DFT results

Q: What does transition-state theory on r²SCAN+rVV10 give for trimethylindium adsorbed on a full inhibitor layer of butanethiol (bound by BuSH → C4H9S* + ½ H2; 5.9 per nm²), less one molecule per cell, on bare Mo(110) (1.54 nm² cell) (remark: not checked against measurements; with estimated vibrations)?
A: The lg(k_des/s⁻¹), molecular desorption, T = 150 °C is 12.8.

Task: estimate the transition-state theory on optB88-vdW//r²SCAN+rVV10 result for tricarbonyl(trimethylenemethane)ruthenium adsorbed on α-cristobalite SiO2(101) with 4.9 Cl per nm² (1.63 nm² cell) (remark: not checked against measurements).
Answer: lg(k_des/s⁻¹), molecular desorption, T = 150 °C 11.3 and lg(k_des/s⁻¹), molecular desorption, T = 250 °C 12.5

Task: estimate the transition-state theory on rev-vdW-DF2//r²SCAN+rVV10 result for an inhibitor layer of pyridine (bound by pyridine → pyridine*) on hydroxylated monoclinic ZrO2(-111) facet bearing 4.5 bridging OH groups per square nanometer (inhibitor coverage 0.8 nm⁻² (molecules), 1.33 nm² cell) (remark: r2SCAN+rVV10 missed its lab check on layers' densities and losses; this layer may not form).
Answer: lg(k_des/s⁻¹), molecular desorption, T = 150 °C 6.0, lg(k_des/s⁻¹), molecular desorption, T = 250 °C 8.1, lg(k_des/s⁻¹), molecular desorption, T = 350 °C 9.5 and lg(k_des/s⁻¹), molecular desorption, T = 450 °C 10.5

Q: What does transition-state theory on r²SCAN+rVV10 give for tricarbonyl(trimethylenemethane)ruthenium adsorbed on a full inhibitor layer of methanesulfonic acid (bound by MeSO3H → CH3SO3* + ½ H2; 5.4 per nm²) on Cu (111), bare (surface cell area 1.48 nm²) (remark: not checked against measurements; the reference layer relaxed to a lower form; with estimated vibrations)?
A: The lg(k_des/s⁻¹), molecular desorption, T = 150 °C is 12.9.

Task: estimate the transition-state theory on HSE06-D3(BJ)//r²SCAN+rVV10 result for dicarbonyl(methylcyclopentadienyl)(nitrosyl)molybdenum adsorbed on Si(100)-(2×1), with one H on each dimer atom (1.18 nm² cell) (remark: not checked against measurements).
Answer: lg(k_des/s⁻¹), molecular desorption, T = 150 °C 10.7, lg(k_des/s⁻¹), molecular desorption, T = 250 °C 12.0 and lg(k_des/s⁻¹), molecular desorption, T = 350 °C 12.9

Task: estimate the transition-state theory on rev-vdW-DF2//r²SCAN+rVV10 result for MoO2Cl2 adsorbed on a full inhibitor layer of 3-hexyne (bound by hexyne + H* → C6H11*; 2.7 per nm²) on a-TiO2 slab with 4.1 surface OH per nm² (surface cell area 1.46 nm²) (remark: not checked against measurements; one patch of a glass that a learned potential made; with estimated vibrations).
Answer: lg(k_des/s⁻¹), molecular desorption, T = 250 °C 12.3

Task: estimate the transition-state theory on optB88-vdW//r²SCAN+rVV10 result for Mo(CO)6 adsorbed on a full inhibitor layer of aniline (bound by aniline + OH* → C6H6N* + H2O; 4.5 per nm²) on a-Al2O3 slab with 7.2 surface OH per nm² (surface cell area 1.11 nm²) (remark: not checked against measurements; one patch of a glass that a learned potential made; the slab has a lower form; with estimated vibrations).
Answer: lg(k_des/s⁻¹), molecular desorption, T = 150 °C 12.2 and lg(k_des/s⁻¹), molecular desorption, T = 250 °C 13.0

Q: What does transition-state theory on rev-vdW-DF2//r²SCAN+rVV10 give for bis(ethylbenzene)molybdenum adsorbed on a full inhibitor layer of butanethiol (bound by BuSH → C4H9S* + ½ H2; 5.6 per nm²), less one molecule per cell, on clean TiN(100) (surface cell area 1.78 nm²) (remark: not checked against measurements; a structure isn't fully relaxed; its electronic state is in doubt; the reference layer relaxed to a lower form; with estimated vibrations)?
A: The lg(k_des/s⁻¹), molecular desorption, T = 150 °C is 12.1.

Q: What does transition-state theory on rev-vdW-DF2//r²SCAN+rVV10 give for (1-ethyl-1,4-cyclohexadiene)(ethylbenzene)ruthenium adsorbed on a full inhibitor layer of bis(dimethylamino)dimethylsilane (bound by SiMe2(NMe2)2 → SiC6H17N2* + ½ H2; 1.9 per nm²) on Ru (0001), bare (surface cell area 1.57 nm²) (remark: not checked against measurements; with estimated vibrations)?
A: The lg(k_des/s⁻¹), molecular desorption, T = 150 °C is 12.3.

Task: estimate the transition-state theory on optB88-vdW//r²SCAN+rVV10 result for tetrakis(dimethylamido)hafnium adsorbed on a full inhibitor layer of butylphosphonic acid (bound by BuPO3H2 → PC4H10O3* + ½ H2; 5.4 per nm²) on W (110), bare (surface cell area 1.48 nm²) (remark: not checked against measurements; with estimated vibrations).
Answer: lg(k_des/s⁻¹), molecular desorption, T = 150 °C 8.8, lg(k_des/s⁻¹), molecular desorption, T = 250 °C 10.8 and lg(k_des/s⁻¹), molecular desorption, T = 350 °C 12.1

Q: What does transition-state theory on rev-vdW-DF2//r²SCAN+rVV10 give for tetrakis(ethylmethylamido)hafnium adsorbed on a full inhibitor layer of trimethoxy(propyl)silane (bound by Si(nPr)(OMe)3 + H* → SiC5H13O2* + CH4O; 2.5 per nm²), less one molecule per cell, on a-HfO2 slab with 6.7 surface OH per nm² (surface cell area 1.19 nm²) (remark: not checked against measurements; crowded by its periodic images; one patch of a glass that a learned potential made; with estimated vibrations)?
A: The lg(k_des/s⁻¹), molecular desorption, T = 150 °C is 11.3.

Task: estimate the transition-state theory on r²SCAN+rVV10 result for MoCl5 adsorbed on a full inhibitor layer of (dimethylamino)trimethylsilane (bound by SiMe3(NMe2) + H* → SiC3H9* + C2H7N; 3.9 per nm²) on a-Ta2O5 slab with 4.7 surface OH per nm² (surface cell area 1.27 nm²) (remark: not checked against measurements; one patch of a glass that a learned potential made; the slab has a lower form; with estimated vibrations).
Answer: lg(k_des/s⁻¹), molecular desorption, T = 250 °C 12.9

Q: What does transition-state theory on rev-vdW-DF2//r²SCAN+rVV10 give for dichlorodimethylsilane adsorbed on amorphous Si3N4 with 4.3 NH2 and 4.3 NH per nm² (1.16 nm² cell) (remark: not checked against measurements; one patch of a glass that a learned potential made; the slab has a lower form)?
A: The lg(k_des/s⁻¹), molecular desorption, T = 150 °C is 12.6.